DFT results

- ScZrGa6 (P4/mmm): DFT-r2SCAN number of 3d electrons per scandium atom in filled states 2.1, band center ε_3d − EF of occupied Sc states -2.53 eV, number of 4d electrons per zirconium atom in filled states 3.3, band center ε_4d − EF of occupied Zr states -2.80 eV, number of 4s electrons per gallium atom in filled states 1.1, band center ε_4s − EF of occupied Ga states -6.66 eV
- orthorhombic Y5Ta2C7 (Cmmm): DFT-r2SCAN average QTAIM atomic volume of Y 14.7 Å3, average QTAIM atomic volume of Ta 16.9 Å3, average QTAIM atomic volume of C 15.1 Å3
- rhombohedral Ca3HgBr8 (R-3m): r²SCAN+rVV10 number of 5d electrons per mercury atom in filled states 10, occupied Hg 5d band centre relative to the VBM -5.40 eV, number of 4p electrons per bromine atom in filled states 5.7, occupied Br 4p band centre relative to the VBM -1.45 eV
- orthorhombic LaYNi2 (Pmc2_1): DFT-r2SCAN second-order elastic constant C44 19.7 GPa, second-order elastic constant C55 17.9 GPa, second-order elastic constant C66 29.7 GPa
- monoclinic Na2ErSbTe4 (P2/m): r²SCAN+rVV10 electron effective mass m* 0.23 m_0
- rhombohedral AgUF6 (R-3): r²SCAN+U formation energy -3.12 eV/atom
- orthorhombic ZrFe4Ge2 (Pnnm): DFT-r2SCAN distance between nearest iron atoms 2.39 angstrom, distance between the nearest iron and germanium atoms 2.39 angstrom, distance between the nearest zirconium and germanium atoms 2.92 angstrom
- tetragonal NiPtSbO6 (P4_2nm): r²SCAN+U avg. Bader charge (Ni) 1.45 e, avg. Bader charge (Pt) 1.87 e, avg. Bader charge (Sb) 3.04 e, avg. Bader charge (O) -1.06 e